With r2SCAN+rVV10, we obtain for P-6m2 NbN(10-10) on P-4m2 Ga2AsP(100) [zincblende (110)] (remark: this method failed a lab check: work of separation) an interface separation energy of 0.511 J/m^2.

Calculations on Ta2N(10-10) on Sr3SnO(100) with r2SCAN+rVV10 yield an interface separation energy of 2.82 J/m^2, a smallest cross-interface atomic separation of 2.11 Å and a work function difference (Ta2N minus Sr3SnO) of 1.26 eV.

Calculations on hexagonal NbN(10-10) on FeB(210) with r2SCAN+rVV10 yield an interface separation energy of 1.86 J/m^2, a smallest cross-interface atomic separation of 1.54 Å and a work function difference (NbN minus FeB) of 0.506 eV.

With r2SCAN+rVV10, we obtain for F-43m AlP(110) on Fm-3m PbTe(100), fit 2 an interface separation energy of 0.449 J/m^2, a smallest cross-interface atomic separation of 2.50 Å and an interfacial dipole of 0.862 eV.

Calculations on Sr2TiO4(001) on LaOF(100), coincidence cell 2 with r2SCAN+rVV10 yield an interface separation energy of 1.47 J/m^2, a smallest cross-interface atomic separation of 2.39 Å and an interfacial dipole of -0.544 eV.

Calculations on P42/mnm RuO2(110) on P63/mmc C(0001) with r2SCAN+rVV10 yield an interface separation energy of 0.392 J/m^2, a smallest cross-interface atomic separation of 2.70 Å and a work function difference (RuO2 minus C) of 1.21 eV.

With r2SCAN+rVV10, we obtain for P63mc AlN(10-10) on Immm Li2PdO2(001), fit 2 an interface separation energy of 2.15 J/m^2, a smallest cross-interface atomic separation of 1.82 Å and an interfacial dipole of 2.42 eV.

With r2SCAN+rVV10, we obtain for SrN6(011) on SnSe(010) (Cmcm), coincidence cell 2 an interface separation energy of 0.252 J/m^2, a smallest cross-interface atomic separation of 3.02 Å and an interfacial dipole of 0.102 eV.